Simulation summary

crystal & symmetry & functional & result \\
\hline
Na$_{3}$LiPa$_{2}$S$_{6}$ & C2/m & DFT (r2SCAN) & nearest neighbours (Pa–S) 2.74 Å; nearest neighbours (Li–S) 2.83 Å; nearest neighbours (Na–S) 2.87 Å \\
ZrFeIn5 & P4/mmm & DFT (r2SCAN) & nearest neighbours (Fe–In) 2.70 Å; nearest neighbours (In–In) 2.99 Å; nearest neighbours (Zr–In) 3.16 Å \\
monoclinic FeNbO4 & P2/c & r²SCAN+U & nearest neighbours (Nb–O) 1.89 Å; nearest neighbours (Fe–O) 1.97 Å \\
CuMoF6 & P-1 & r²SCAN+U & nearest neighbours (Cu–F) 1.89 Å; nearest neighbours (Mo–F) 1.92 Å \\
Ba$_{2}$YWO$_{6}$ & P4$_{2}$/m & r²SCAN+U & nearest neighbours (W–O) 1.93 Å; nearest neighbours (Y–O) 2.20 Å; nearest neighbours (Ba–O) 2.88 Å \\
CaSb$_{2}$O$_{4}$ & P4$_{2}$/mbc & DFT (r2SCAN) & nearest neighbours (Sb–O) 1.91 Å; nearest neighbours (Ca–O) 2.28 Å \\
Ra$_{3}$Ti$_{2}$O$_{7}$ & I4/mmm & DFT (r2SCAN) & nearest neighbours (Ti–O) 1.92 Å; nearest neighbours (Ra–O) 2.81 Å \\
K$_{2}$Na$_{2}$CeS$_{4}$ & C2/m & r²SCAN+rVV10 & nearest neighbours (Ce–S) 2.71 Å; nearest neighbours (Na–S) 2.71 Å; nearest neighbours (K–S) 3.11 Å \\
CsAgWS$_{4}$ & P2$_{1}$/m & r²SCAN+rVV10 & nearest neighbours (W–S) 2.19 Å; nearest neighbours (Ag–S) 2.48 Å; nearest neighbours (Cs–S) 3.47 Å \\
Y8P3Te3Se & R-3m & r²SCAN+rVV10 & nearest neighbours (Y–P) 2.76 Å; nearest neighbours (Y–Se) 2.91 Å; nearest neighbours (Y–Te) 3.08 Å \\
Sc$_{2}$Rh$_{5}$B$_{2}$Sb & P4/mbm & DFT (r2SCAN) & nearest neighbours (Rh–B) 2.22 Å; nearest neighbours (Sc–B) 2.68 Å; nearest neighbours (Rh–Sb) 2.70 Å \\
NpRh$_{2}$Ge$_{2}$ & I4/mmm & DFT (r2SCAN) & nearest neighbours (Rh–Ge) 2.45 Å; nearest neighbours (Np–Ge) 3.20 Å \\
HfTaMoIr & F-43m & DFT (r2SCAN) & nearest neighbours (Hf–Mo) 2.79 Å; nearest neighbours (Ta–Ir) 2.79 Å; nearest neighbours (Ta–Mo) 2.79 Å \\
Ti$_{3}$V$_{3}$Au$_{2}$ & R32 & DFT (r2SCAN) & nearest neighbours (Ti–V) 2.50 Å; nearest neighbours (Ti–Au) 2.77 Å \\
Ca$_{3}$Au$_{2}$Sb$_{2}$ & C2/m & r²SCAN+rVV10 & nearest neighbours (Au–Au) 2.75 Å; nearest neighbours (Au–Sb) 2.80 Å; nearest neighbours (Ca–Au) 3.06 Å \\
V$_{4}$O$_{7}$F$_{5}$ & P1 & r²SCAN+U & nearest neighbours (V–O) 1.60 Å; nearest neighbours (V–F) 1.82 Å \\
BaSrNp$_{2}$O$_{6}$ & Cmmm & DFT (r2SCAN) & nearest neighbours (Np–O) 2.22 Å; nearest neighbours (Sr–O) 2.72 Å; nearest neighbours (Ba–O) 2.75 Å \\
Zr$_{3}$CoAs$_{2}$ & Pnma & DFT (r2SCAN) & nearest neighbours (Co–As) 2.34 Å; nearest neighbours (Zr–Co) 2.65 Å; nearest neighbours (Zr–As) 2.74 Å \\
K$_{3}$NaZn$_{2}$F$_{9}$ & P-3m1 & DFT (r2SCAN) & nearest neighbours (Zn–F) 1.93 Å; nearest neighbours (Na–F) 2.19 Å; nearest neighbours (K–F) 2.83 Å \\
FePaGe2O8 & I-4m2 & r²SCAN+U & nearest neighbours (Ge–O) 1.73 Å; nearest neighbours (Fe–O) 2.10 Å; nearest neighbours (Pa–O) 2.16 Å \\
T2-Nb$_{5}$SiB$_{2}$ & - & DFT (r2SCAN) & nearest neighbours (B–B) 1.99 Å; nearest neighbours (Nb–B) 2.41 Å; nearest neighbours (Nb–Si) 2.66 Å \\
Ba$_{4}$BiSe$_{2}$ & I4$_{1}$/amd & r²SCAN+rVV10 & nearest neighbours (Ba–Se) 3.21 Å; nearest neighbours (Ba–Bi) 3.47 Å \\
Ce$_{2}$UTaN$_{6}$ & P2$_{1}$/c & DFT (r2SCAN) & nearest neighbours (Ta–N) 2.08 Å; nearest neighbours (U–N) 2.14 Å; nearest neighbours (Ce–N) 2.35 Å \\
CaCo$_{2}$GeN & Cmcm & DFT (r2SCAN) & nearest neighbours (Co–N) 1.74 Å; nearest neighbours (Co–Ge) 2.39 Å; nearest neighbours (Ca–N) 2.56 Å \\
LiMnCrF$_{6}$ & P-31c & r²SCAN+U & nearest neighbours (Cr–F) 1.92 Å; nearest neighbours (Mn–F) 2.12 Å; nearest neighbours (Li–F) 2.14 Å \\
YPt$_{2}$Al$_{2}$ & I4/mmm & DFT (r2SCAN) & nearest neighbours (Pt–Al) 2.51 Å; nearest neighbours (Y–Pt) 3.15 Å \\
Zr$_{3}$C$_{2}$N & I4/mmm & DFT (r2SCAN) & nearest neighbours (Zr–C) 2.31 Å; nearest neighbours (Zr–N) 2.34 Å \\
HfZrCu$_{2}$Ga$_{2}$ & P-6m2 & DFT (r2SCAN) & nearest neighbours (Cu–Ga) 2.44 Å; nearest neighbours (Zr–Cu) 2.77 Å; nearest neighbours (Hf–Ga) 2.82 Å \\
YCo$_{2}$Rh$_{2}$B$_{4}$ & P4$_{2}$mc & DFT (r2SCAN) & nearest neighbours (B–B) 1.71 Å; nearest neighbours (Co–B) 2.09 Å; nearest neighbours (Rh–B) 2.16 Å; nearest neighbours (Y–Co) 2.85 Å \\
YScNi$_{2}$Al & Imm2 & DFT (r2SCAN) & nearest neighbours (Ni–Ni) 2.44 Å; nearest neighbours (Ni–Al) 2.49 Å; nearest neighbours (Sc–Ni) 2.76 Å; nearest neighbours (Y–Ni) 2.77 Å \\
Cu$_{3}$ReBr$_{2}$F$_{6}$ & C2/m & DFT (r2SCAN) & nearest neighbours (Re–F) 1.92 Å; nearest neighbours (Cu–F) 2.00 Å; nearest neighbours (Cu–Br) 2.28 Å \\
Mn$_{2}$PdAu$_{3}$ & Cmmm & DFT (r2SCAN) & nearest neighbours (Mn–Au) 2.79 Å; nearest neighbours (Pd–Au) 2.81 Å \\